Computed values

## Bi₂NClI₂ (P4̄m2, #115)
DFT (PBEsol) results
mean density of states in a window of roughly ±0.2 eV centred on E_F: 0.288 states/eV per atom